DFT results

When Rb2NbSeBrCl4 (I4mm) is calculated with DFT (r2SCAN), the enthalpy of formation is -1.75 eV/atom.
When Ga₄In₂P₃Sb₃ (#156) is calculated with DFT (PBEsol), the enthalpy of formation is -0.17 eV/atom.